crystal	space group	theory	formation energy [eV per atom]
Li2Pd3O7	P3	DFT-r2SCAN	-0.9
Li₃PtGe	No. 174	DFT-r2SCAN	-0.3
La₂ScCu₂	No. 127	DFT-PBE	-0.1
Zn2Ni3F15	P1	r2SCAN+U	-1.9